Computed values

Q: What does DFT (LDA) give for a neutral aluminum self-interstitial in InAlS₃ (space group C2/m) (30-atom cell, from the pure elements) (remark: doubtful: it includes the strain energy of another functional's geometry)?
A: The formation energy E_f is -1.26 eV.